DFT results

compound; symmetry; case; theory; remark; result; measured
Sr2PtIn6; P-3m1; -; SCAN+rVV10; doubtful; density of states within about 0.2 eV of the Fermi level 0.558 states/eV per atom; -
GeTe2; C2/c; (001) surface, 17.2 Å film; HSE06; -; computed band gap 0.94 eV; GeTe2 (amorphous): optical gap = 0.85 eV (film, as-deposited by vacuum evaporation, Tauc plot)
Bi2ScAlO6; R3; -; r2SCAN; -; electron effective mass 0.55 electron masses; -
GaB5N6; P-62m; -; rev-vdW-DF2; doubtful: the cell and its end members may not have kept one structure; energy of mixing from BN and GaN in the P-6m2 structure 152.4 meV/atom; -
La3CoGaS7; P63; neutral Cu interstitial, 24-atom cell, from the pure elements; HSE06; -; formation energy 0.69 eV; -
InGaS3; Cmc2_1; -; HSE06+D3(BJ); -; "onset of strong absorption (10 per μm) 3.720 eV; reflectance at 589 nm 19.53 %; refractive index at 589 nm 2.583; extinction coefficient at 589 nm 0.000; refractive index at 193 nm 2.864; extinction coefficient at 193 nm 1.591"; -
Hf3Te2; I4/mmm; S_Te defect, 25% S substitution; LDA; -; density of states within about 0.4 eV of the Fermi level 0.540 states/eV per atom; -
SnSi11; P31m; neutral V_Si defect (site 2 of 5), 36-site supercell; HSEsol; doubtful; net spin moment of the cell 0.000 μB; -
HgCoS2; R-3m; -; HSE06; -; density of states within about 0.4 eV of the Fermi level 0.389 states/eV per atom; -
U2SbN2; P-3m1; (11-20) surface, 5.7 Å film; LDA; doubtful: it includes the strain energy of another functional's geometry; surface energy 1.54 J/m²; -
pyrochlore Y2V2O7; -; Mo_Y defect, 1 out of 8; PBEsol; -; "density of states within about 0.4 eV of the Fermi level 0.429 states/eV per atom; spin polarisation near the Fermi level 96.59 %; net spin moment of the cell 11 μB; largest spin moment on one atom 1.259 μB"; -
LiCu3AgZn4; Imm2; -; LDA; -; density of states within about 0.4 eV of the Fermi level 0.268 states/eV per atom; -
Mg2TeCl2; R-3m; Sb_Te defect, 1 out of 7; rVV10; doubtful: the moment doesn't fit the electron count, so bands are partly filled on this k-mesh; "computed widest gap near the Fermi level 0.708 eV; computed gap between filled and empty levels 0.000 eV"; -
fergusonite lutetium niobate; -; Se_O defect (3-fold site), 1 out of 16; SevenNet-l3i5 (machine-learned potential); -; substitution energy 5.18 eV; -
SnGe6Si9; Pm; neutral Sn_Si defect (site 2 of 9), 32-site supercell; r²SCAN+SOC; -; computed gap between filled and empty levels 0.187 eV; -
Ir4NbSn7; Amm2; middle one of the dopant pairs; r2SCAN; -; density of states within about 0.4 eV of the Fermi level 0.362 states/eV per atom; -
SrPtZn (010) surface; Pnma; t_film = 4.4 Å; AM05; -; surface energy 0.91 J/m²; -
MnRhAs; P63mc; -; PBEsol; -; lowest optical phonon at the zone centre (negative if imaginary) 83.35 cm⁻¹; -
Zr4FeGa; P4/mcc; neutral V_Zr defect, 24-site supercell; LDA; -; density of states within about 0.4 eV of the Fermi level 1.202 states/eV per atom; -
HfZrIrW3; R3m; -; r2SCAN; -; computed band gap 0.00 eV; -
Cd3ZnSe4; P-43m; In_Zn defect, 1 out of 4; rMS-RPBEl; doubtful: it includes the strain energy of another functional's geometry; substitution energy 0.89 eV; -
LaZnAl; Imm2; (100) surface, 9.2 Å film; WC; -; computed band gap 0.00 eV; -
Hf5ZrC2N4; P-3m1; neutral V_Hf defect (site 2 of 3), 36-atom cell, μ_i = μ_i(pure element); PBEsol; -; formation energy 2.56 eV; -
La2Pd4AuSb3; C222; -; PBEsol; -; "lattice constant a 6.403 Å; lattice constant b 6.447 Å; lattice constant c 10.51 Å"; -